Computed values

formula	symmetry	case	theory	result	observed
W6CoPtNi4	Amm2	(100) in-plane biaxial strain of -4.5%	HSE06	density of states within about 0.4 eV of the Fermi energy 0.560 states/eV per atom; energy difference ΔE with respect to the unstrained lattice 119.0 meV/atom; average in-plane stress (tensile positive) -31.90 GPa	-
Mn3Pd5	P2/m	-	BEEF-vdW	density of states within about 0.4 eV of the Fermi energy 0.477 states/eV per atom; maximum site-projected spin moment 3.838 μ_B	Mn3Pd5 (orthorhombic, Cmmm): ordered moment = 3.4 μB (powder, for Mn, other of two inequivalent Mn sites, neutron diffraction)